{"formula": "MgAgAuIn", "sg": "F-43m", "xc": "r2SCAN", "intraband plasma frequency [eV]": 7.90, "rms band velocity at the Fermi level [×10⁵ m/s]": 14.1, "ρλ [×10⁻¹⁶ Ω m²]": 11.6}
{"formula": "Ga6Al", "sg": "P4/mmm", "xc": "r2SCAN", "intraband plasma frequency [eV]": 9.16, "rms band velocity at the Fermi level [×10⁵ m/s]": 12.8, "ρλ [×10⁻¹⁶ Ω m²]": 7.84, "ħω_p,min [eV]": 8.48, "maximum plasma frequency [eV]": 9.48, "resistivity × MFP along the best axis [×10⁻¹⁶ Ω m²]": 7.27}